Simulation summary

optB88-vdW//rev-vdW-DF2 run on the reaction CH3C(CH)(CH3)NH2* → CH3C(C)(CH3)NH2* + H* on Ru(0001) (remark: the same calculation in rev-vdW-DF2 missed its lab check) finished: intrinsic activation energy of the surface step, from the adsorbed reactant = 0.27 eV
optB88-vdW//rev-vdW-DF2 run on surface reaction CHCH(C)O_ads → CHCHO_ads + C_ads over Mo(111) (remark: the same calculation in rev-vdW-DF2 missed its lab check) finished: intrinsic activation energy of the surface step, from the adsorbed reactant = 0.92 eV
rev-vdW-DF2 run on reaction cyclo[C(CCH)CCHCHCH]* → cyclo[C(C)CCHCHCH]* + CH* on Ni/Si-terminated NiSi(111) (remark: this method missed its lab check; a much lower path may exist) finished: intrinsic activation energy of the surface step, from the adsorbed reactant = 2.06 eV
rev-vdW-DF2 run on SiHCl3* dissociation to SiHCl2* + Cl* at the (211) surface of rhodium (remark: this method missed its lab check; it probably has a faster way to split; the saddle is mainly another motion than the bond's breaking; further bonds break past the saddle) finished: intrinsic activation energy of the surface step, from the adsorbed reactant = 0.08 eV, transition-state level on the energy profile, with the gas-phase reactant as zero = -0.85 eV